Calculated properties

- NbSi3C4 (space group Cm): GGA-PBEsol density of states within about 0.2 eV of the Fermi energy 0.351 states/eV per atom
- Au1 Ca1 La1 Ni1 (space group Amm2): HSE density of states within about 0.2 eV of the Fermi energy 0.570 states/eV per atom, average electron speed at the Fermi level 4.526 10⁵ m/s
- ordered Sn0.5Ge0.4Si0.1 (space group Imm2): vdW-DF-C09 density of states within about 0.2 eV of the Fermi energy 0.085 states/eV per atom
- Au2 Cd1 Ce1 (space group Fm-3m): r²SCAN density of states within about 0.2 eV of the Fermi energy 0.926 states/eV per atom, spin polarization near the Fermi level 20.80 %, largest atomic spin magnetic moment 0.977 μB
- Fe1 Sb1 V1 (space group P63/mmc), +3% strain along [1-100], no Poisson relaxation: GGA-PBEsol density of states within about 0.2 eV of the Fermi energy 1.402 states/eV per atom, E(ε) − E(0) 10.76 meV per atom, uniaxial stress σ (positive in tension) 7.735 GPa
- Ti2ZnGa (space group P4/mmm): GGA-PBEsol density of states within about 0.2 eV of the Fermi energy 0.878 states/eV per atom, average electron speed at the Fermi level 3.068 10⁵ m/s, polycrystalline shear modulus in the Voigt-Reuss-Hill approximation 61.62 GPa, isotropic Young's modulus in the Voigt–Reuss–Hill (VRH) scheme 158.9 GPa, second-order elastic constant C11 174.2 GPa, second-order elastic constant C12 95.02 GPa
- Al3 As1 Bi3 Ga1 (space group P3m1): GGA-PBEsol density of states within about 0.2 eV of the Fermi energy 0.078 states/eV per atom, polycrystalline shear modulus in the Voigt-Reuss-Hill approximation 22.77 GPa, isotropic Young's modulus in the Voigt–Reuss–Hill (VRH) scheme 58.77 GPa, second-order elastic constant C11 77.79 GPa, second-order elastic constant C12 34.88 GPa, second-order elastic constant C13 24.03 GPa
- Ag1 As1 Cu2 Te4 (space group I-42m), (001) in-plane biaxial strain of +1.6%, no out-of-plane cell relaxation: r²SCAN density of states within about 0.2 eV of the Fermi energy 0.233 states/eV per atom, E(ε) − E(0) 4.936 meV per atom, direction-averaged in-plane stress σ_ip (positive for tension) 1.689 GPa
- Co1 Pr1 Si1 (space group P4/nmm): GGA-PBEsol density of states within about 0.2 eV of the Fermi energy 2.126 states/eV per atom, spin polarization near the Fermi level 68.28 %, largest atomic spin magnetic moment 1.920 μB
- Ir1 La1 O1 Si1 (space group P4/nmm): optB88-vdW density of states within about 0.2 eV of the Fermi energy 0.193 states/eV per atom
- HfVW (space group P3m1), on the lattice of TiVW: HSE density of states within about 0.2 eV of the Fermi energy 0.802 states/eV per atom, average electron speed at the Fermi level 4.089 10⁵ m/s
- Ru1 Ti4 (space group I4/m): HSE density of states within about 0.2 eV of the Fermi energy 0.925 states/eV per atom
- ZnAl2B6 (space group P6/mmm), on the lattice of MgAl2B6: GGA-PBEsol density of states within about 0.2 eV of the Fermi energy 0.105 states/eV per atom
- L12 TiRh3, ε_[001] = -3%, uniaxial: rMS-RPBEl density of states within about 0.2 eV of the Fermi energy 0.859 states/eV per atom, average electron speed at the Fermi level 4.162 10⁵ m/s, E(ε) − E(0) 10.23 meV per atom, uniaxial stress σ (positive in tension) -7.485 GPa
- Al1 B1 Ga2 Sb4 (space group P3m1): BLYP density of states within about 0.2 eV of the Fermi energy 0.056 states/eV per atom
- ordered Ge0.5Sn2.5C (space group Pmm2): GGA-PBEsol density of states within about 0.2 eV of the Fermi energy 0.236 states/eV per atom